Zr_Y in tetragonal YZnAsO [#129] was studied in r2SCAN with HSE06 band edges (remark: further charges may be stable), where its (+/0) level relative to the valence band maximum equals 1.14 eV and its donor ionization energy (+/0) equals 0.66 eV.